crystal & symmetry & case & functional & remark & result \\
\hline
Ti$_4$Ge$_3$Si & P2$_1$/m & (100) facet & GGA-PBEsol & - & surface energy per unit area 1.67 J m-2 \\
ThIrGa & P-62m & (20-21) surface & r²SCAN & - & surface energy per unit area 1.42 J m-2 \\
cubic PbBaO$_3$ & - & - & r2SCAN+rVV10 & - & formation energy per atom -1.97 eV/atom \\
BeLiBO$_3$ & P$\bar{1}$ & - & r2SCAN+rVV10 & - & formation energy per atom -2.72 eV/atom \\
InCaI$_3$ & Cmcm & - & r2SCAN+rVV10 & - & crystal density 4.57 g/cm3; decomposition energy (negative if stable) 14 meV atom⁻¹; E$_{coh}$ 3.13 eV/atom \\
YTaP$_2$O$_{12}$Se & Cc & - & r²SCAN & - & K$_0$ 72 GPa \\
Fe6BP & C2 & (10-1) surface & RPBE & on (10−1), next to Fe & RPBE energy barrier for dissociative chemisorption of N$_2$(g) 1.15 eV; ΔE‡(N$_2$* dissociation, RPBE) 1.51 eV; E$_{TS}$ for N$_2$ dissociation in RPBE 1.153 eV; dissociative chemisorption energy of N$_2$ with fragments on neighbouring sites at the RPBE level -0.80 eV \\
HgRuSc$_2$ & P4/mmm & - & r²SCAN & - & net magnetic moment μ 0.00 μ_B/atom \\